DFT results

## AuPb2Sn2 [Ccc2, no. 37], (001) in-plane biaxial strain of +2%
r²SCAN results
longest distance from Au to its first shell of neighbours: 3.036 Å
strain normal to the (001) plane: -2.851 %

## Ca3SbN [Pm-3m], -2% uniaxial strain along [110]
PBEsol results
density: 3.890 g/cm³
mean distance to the nearest neighbour: 2.576 Å
shortest distance from N to its first shell of neighbours: 2.382 Å
longest distance from N to its first shell of neighbours: 2.409 Å
mean transverse strain: 0.349 %

## ZrSnPtSe6 [R3, no. 146], (0001) in-plane biaxial strain of -0.8%
rev-vdW-DF2 results
strain normal to the (0001) plane: 0.942 %

## GeTiO4 [F-43m]
rigid-ion Morse (force field) results
volume: 22 Å³/atom

## ZrSnSe2Te2, nanosheet, uniaxial strain εxx = +2.4%, x ∥ shortest lattice vector
PBEsol results
lattice constant a: 3.895 Å
lattice constant b: 6.897 Å
mean distance to the nearest neighbour: 2.783 Å
height between the outermost atoms: 3.649 Å
shortest distance from Sn to its first shell of neighbours: 2.800 Å
longest distance from Sn to its first shell of neighbours: 2.913 Å

## As4SeO [Pc, no. 7], under 3 GPa
r²SCAN+D3(BJ) results
calculated band gap: 0.0 eV

## TiWAl6 [P4/mmm], -2.4% biaxial strain in the (001) plane
PET-OMAD-S (machine-learned potential) results
remark: without LO-TO splitting
top optical phonon: 401 cm-1

## Ga8P3As2Sb3 [Pm, no. 6]
PBE results
energy of formation: -0.3 eV/atom

## Ce2Pt2CdPb [Cm, no. 8], (001) in-plane biaxial strain of +3%
PBE results
lattice constant a: 12.68 Å
lattice constant b: 4.670 Å
lattice constant c: 5.283 Å
density: 10.65 g/cm³
mean distance to the nearest neighbour: 2.844 Å
shortest distance from Ce to its first shell of neighbours: 2.779 Å

## GeF2 (germanium difluoride) [Pnma, no. 62]
PET-OMAD-S (machine-learned potential) results
lowest optical phonon at the zone centre (negative if imaginary): -84.16 cm⁻¹

## spinel GeFe2O4, under 6 GPa
PBE results
net moment: 1.1 μB/atom

## Ruddlesden–Popper Li2SrNb2O7 [Cmcm, no. 63], -1.5% strain applied along the [010] axis
HSE06@PBE results
calculated band gap: 3.7 eV

## GaAl2As3 [I-4m2, no. 119], (001) in-plane biaxial strain of +1%
PBE results
lowest optical phonon at the zone centre (negative if imaginary): 80.43 cm⁻¹

## Ge3Sb2S3Te3 [Cm, no. 8], (100) in-plane biaxial strain of +1.5%, no out-of-plane cell relaxation
PBE0@PBE results
calculated smallest direct gap: 1.517 eV

## ScSnSe2I [I-4m2, no. 119], +2% strain applied along the [001] axis
PBE results
remark: doubtful
mean electronic relative permittivity: 11.65
long-wavelength refractive index (mean over directions): 3.413

## NbWMo2Se8 [P3m1, no. 156], under 2 GPa
PBEsol results
density of states within about 0.4 eV of the Fermi level: 0.218 states/eV per atom

## LaGdO3 [P3m1]
r²SCAN results
mean electron mass: 0.89 m_e

## VCo4Ni3Al18 [Cm, no. 8]
PBE results
net moment: 0.0 μB/atom

## HfVSe4 [Cmmm, no. 65]
HSEsol results
calculated band gap: 0.0 eV

## Hf3TiNb2N6 [C2/m, no. 12], +1.5% strain applied along the [001] axis
PET-OMat-S (machine-learned potential) results
energy relative to the unstrained cell: 2.281 meV/atom
uniaxial stress, positive in tension: 4.246 GPa

## In2AlN3 [C2/m, no. 12]
r²SCAN results
hole mass (harmonic mean over directions): 0.468 m_e

## ScAsO4 [I-4]
PBE0 results
calculated band gap: 7.2 eV

## NbWCO [P3m1, no. 156]
PET-OMAD-S (machine-learned potential) results
volume: 13 Å³/atom

## rock-salt lead(II) telluride [Fm-3m, no. 225]
r²SCAN+rVV10 results
calculated smallest direct gap: 1.025 eV
expt.: smallest direct gap = 0.32 eV (rocksalt, 300 K)

## Al2SbAs [P-4m2]
RPBE results
elastic constant C33: 85.19 GPa
elastic constant C44: 41.61 GPa
Poisson's ratio (Hill average): 0.243
Vickers hardness (empirical estimate): 5.028 GPa
longitudinal speed of sound in a polycrystal: 5.077 km/s
transverse speed of sound in a polycrystal: 2.958 km/s

## AlIn3P4 [P-43m, no. 215]
PBEsol results
remark: doubtful
static permittivity: 13

## GeS (germanium monosulfide), nanosheet
HSE06@PBE results
calculated band gap: 1.8 eV

## TiWTaC3 [P3m1, no. 156], (0001) in-plane biaxial strain of -1%
r²SCAN results
density of states within about 0.2 eV of the Fermi level: 0.328 states/eV per atom

## HfTaSe4, nanosheet
PBE results
lattice constant a: 3.617 Å
lattice constant b: 6.291 Å
mean distance to the nearest neighbour: 2.630 Å
height between the outermost atoms: 3.256 Å
shortest distance from Ta to its first shell of neighbours: 2.619 Å
longest distance from Ta to its first shell of neighbours: 2.628 Å

## Eu2SeTe [P4/mmm]
PET-OMat-S (machine-learned potential) results
energy of formation: -1.8 eV/atom

## Al2PAs [Cm, no. 8]
PBE results
remark: doubtful
mean electron mass: 0.33 m_e

## Cu2NbN2Br [P-6m2, no. 187], (10-10) in-plane biaxial strain of +4.5%
PET-MAD-S 1.6 (machine-learned potential) results
volume: 14 Å³/atom